Crystal & Symmetry & System & Functional & Remark & Result \\
\hline
cubic ZrAuCuIn & F$\bar{4}$3m, #216 & - & r²SCAN & - & mean density of states in a window of roughly ±0.2 eV centred on E$_{F}$ 0.343 states/eV per atom; avg. Fermi velocity v$_{F}$ 6.816 10⁵ m/s; free-carrier plasma energy averaged over all directions 5.077 eV; orientationally averaged ρλ figure of merit 14.19 10⁻¹⁶ Ω m² \\
MgZrAuAg & F-43m & - & mBEEF & - & mean density of states in a window of roughly ±0.2 eV centred on E$_{F}$ 0.437 states/eV per atom; avg. Fermi velocity v$_{F}$ 5.325 10⁵ m/s \\
tetragonal Mg$_{4}$RhAg & P4/mmm, #123 & under an applied pressure of 3 GPa & GGA-PBEsol & - & mean density of states in a window of roughly ±0.2 eV centred on E$_{F}$ 0.280 states/eV per atom \\
hexagonal SrPdSb & P6$_{3}$/mmc, #194 & - & optB88-vdW & - & mean density of states in a window of roughly ±0.2 eV centred on E$_{F}$ 0.877 states/eV per atom \\
hexagonal Ti$_{3}$Ru$_{2}$CoAl$_{3}$ & P$\bar{6}$2m, #189 & - & PBEsol+SOC & - & mean density of states in a window of roughly ±0.2 eV centred on E$_{F}$ 0.730 states/eV per atom \\
trigonal Ir$_{2}$Zn$_{3}$ & P$\bar{3}$m1, #164 & - & HSE & doubtful & mean density of states in a window of roughly ±0.2 eV centred on E$_{F}$ 0.299 states/eV per atom \\
cubic CoS (cobalt(II) sulfide) & F$\bar{4}$3m, #216 & - & r²SCAN & - & mean density of states in a window of roughly ±0.2 eV centred on E$_{F}$ 1.089 states/eV per atom; avg. Fermi velocity v$_{F}$ 4.519 10⁵ m/s \\
tetragonal RuNiIr & I4mm, #107 & same cell size and shape as RuNiCu & GGA-PBEsol & - & mean density of states in a window of roughly ±0.2 eV centred on E$_{F}$ 1.246 states/eV per atom; avg. Fermi velocity v$_{F}$ 3.927 10⁵ m/s; free-carrier plasma energy averaged over all directions 7.591 eV; basal-plane Drude plasma energy ħω_p 7.982 eV; c-axis unscreened plasma energy 6.740 eV; orientationally averaged ρλ figure of merit 4.331 10⁻¹⁶ Ω m² \\
tetragonal W$_{2}$IrNi & P4/mmm, #123 & - & GGA-PBEsol & - & mean density of states in a window of roughly ±0.2 eV centred on E$_{F}$ 0.585 states/eV per atom; avg. Fermi velocity v$_{F}$ 4.571 10⁵ m/s; shear modulus (VRH average) 153.3 GPa; VRH-averaged elastic modulus E 397.0 GPa; elastic constant C$_{11}$ 431.1 GPa; elastic constant C$_{12}$ 295.2 GPa \\
Ta$_{2}$GaC MAX phase & - & -1.2% uniaxial strain parallel to [1$\bar{1}$00] & WC & - & mean density of states in a window of roughly ±0.2 eV centred on E$_{F}$ 0.374 states/eV per atom \\
trigonal RuCu$_{2}$Ag & P3m1, #156 & - & GGA-PBEsol & - & mean density of states in a window of roughly ±0.2 eV centred on E$_{F}$ 0.820 states/eV per atom; avg. Fermi velocity v$_{F}$ 4.191 10⁵ m/s; shear modulus (VRH average) 58.79 GPa; VRH-averaged elastic modulus E 159.4 GPa; elastic constant C$_{11}$ 293.9 GPa; elastic constant C$_{12}$ 182.0 GPa \\
HfAlC2 & P4/mmm & - & LDA & - & mean density of states in a window of roughly ±0.2 eV centred on E$_{F}$ 0.590 states/eV per atom; avg. Fermi velocity v$_{F}$ 4.441 10⁵ m/s; shear modulus (VRH average) 119.0 GPa; VRH-averaged elastic modulus E 302.8 GPa; elastic constant C$_{11}$ 405.3 GPa; elastic constant C$_{12}$ 161.0 GPa \\